DFT results

At the SevenNet-0+D3(BJ) (machine-learned potential) level, Li₄SrS₂Br₂ (P4/mmm, No. 123) shows a V/N of 22 Å³ per atom.

According to LDA, Ti₂VMoSi₈ (C222, No. 21) has a density of electronic states g(E) within roughly 0.4 eV on either side of the Fermi level of 0.362 states/eV per atom.

At the revTPSS level, clausthalite (lead selenide) (-1% biaxial strain parallel to (001)) shows a total energy per atom referenced to zero strain of 2.731 meV/atom and a ⟨σ∥⟩ (tension positive) of -1.540 GPa.

According to PBE+D3(BJ), TaMo₃S₈ (Imm2, No. 44) (uniaxial strain ∥ [001]: +0.5%) has a V/N of 18 Å³ per atom.

According to r2SCAN, Ba₂NaRuO₆ (Fm3̄m, No. 225) has an E_f of -2.0 eV/atom.

At the MACE-MPA-0 (machine-learned potential) level, Zr₄CdAlC₂ (P6̄m2, No. 187) shows a G_VRH of 58.61 GPa, a Young's modulus (Voigt–Reuss–Hill average) of 149.4 GPa, an elastic stiffness coefficient c11 of 213.9 GPa, an elastic stiffness coefficient c12 of 84.83 GPa, an elastic stiffness coefficient c13 of 62.60 GPa and an elastic stiffness coefficient c33 of 160.4 GPa.

At the PBEsol level, CoPd₃GeSi₃ (Pm, No. 6) shows a V/N of 14 Å³ per atom.

According to LDA, WHfV₂O₈ (Cmmm, No. 65) has a density of 7.744 g cm⁻³, an average nearest-neighbor distance of 1.946 Å, a unit-cell parameter a of 6.530 Å, a b of 6.581 Å, a unit-cell edge length c of 5.910 Å and an average Hf-site bond length (6 nearest neighbors) of 2.062 Å.